First-principles data

r²SCAN+rVV10 predicts that BaPt2SnBi (space group No. 11) has a Ba-5d N(E_F) per eV per Ba atom of 0.32, a Pt-5d N(E_F) per eV per Pt atom of 0.29, a Sn-5s N(E_F) per eV per Sn atom of 0.070, a Sn-5p N(E_F) per eV per Sn atom of 0.48, a Bi-6s N(E_F) per eV per Bi atom of 0.058 and a Bi-6p N(E_F) per eV per Bi atom of 0.43.

r2SCAN meta-GGA gives TiCrCo (space group No. 38) a Ti-3d N(E_F) per eV per Ti atom of 0.75, a Cr-3d N(E_F) per eV per Cr atom of 0.73 and a Co-3d N(E_F) per eV per Co atom of 0.93.